According to r2SCAN+rVV10 with HSE06 band edges, AlN (10-10) contacted by TiGe2 (111) (remark: this method failed a lab check: a barrier's change between two metals on one substrate) has a ΦBn of 2.33 eV and a ΦBp of 3.32 eV.

At the r2SCAN+rVV10 level, CrN (100) on a LiAlSi (100) substrate shows an ideal work of separation of 1.81 J m-2, a shortest interfacial contact distance of 1.86 angstrom and a potential step due to the interface dipole of -0.31 eV.